First-principles data

MgScZn3 [Cmcm] was studied in GGA-PBEsol, where its enthalpy of formation equals -0.26 eV per atom. A neutral Bi vacancy defect in potassium bismuth disulfide (KBiS2) [P-3m1, no. 164] (36-atom cell) was studied in TASK (remark: doubtful), where its total spin magnetic moment of the cell equals 2.922 μB. A neutral Ge-on-Hf antisite in hafnium germanate (HfGeO4) [C2/c, no. 15] (24-atom cell, from the pure elements) was studied in GGA-PBEsol (remark: doubtful: it relaxed to a cell whose proportions differ from the given one's by over 8%), where its E_form equals 7.80 eV. Within GGA-PBEsol, a substitutional La impurity at the vanadium site in D022 vanadium trialuminide (1 in 9) is found to have an average DOS within approximately ±0.4 eV of the Fermi level of 0.368 states/eV per atom. MnRuSnTi [F-43m, no. 216] was studied in MACE-MPA-0 (machine-learned potential), where its average volume per atom equals 15.3 A^3/atom. Within r²SCAN, Fe3Pt6Mn2Ni [C2/m] (remark: not the ground state) is found to have a bulk modulus of 204 GPa. The (110) surface of Ti8C2N3 [C2/m] (10.2 Å film) was studied in r²SCAN, where its vacuum work function equals 3.32 eV. The (010) surface of In4Bi [C2/m] (9.4 Å film) was studied in GGA-PBEsol, where its vacuum work function equals 3.97 eV. ordered Sn0.5Si0.5BiTe3 [P31m, no. 157] was studied in HSE, where its theoretical bandgap energy equals 0.79 eV. Ge2ScY [Pmc2_1, no. 26] was studied in PET-OMAD-S (machine-learned potential) (remark: without LO-TO splitting), where its highest Γ-point phonon frequency equals 230 1/cm. Within mBEEF, ordered Sr0.5Ca0.5Se2 [P4/nbm, no. 125] is found to have an enthalpy of formation of -1.45 eV per atom. Within LDA, the (11-20) facet of thallium hexafluorogermanate (Tl2GeF6) [P-3m1, no. 164] (8.7 Å film) is found to have an E_vac − E_VBM of 7.95 eV. TaAsO5 [P4/n] was studied in GGA-PBEsol, where its m_e* equals 0.61 m0. Ti5Zr [P-62m, no. 189] was studied in PET-OMAD-S (machine-learned potential), where its average volume per atom equals 17.7 A^3/atom. The (11-20) facet of CaF6GaLi [P312, no. 149] (7.6 Å film) was studied in GGA-PBEsol, where its EA equals 3.20 eV. Within HSE12s, the (10-10) facet of AlCTaZr [P6_3mc, no. 186] (13.7 Å film) is found to have a theoretical bandgap energy of 0.00 eV.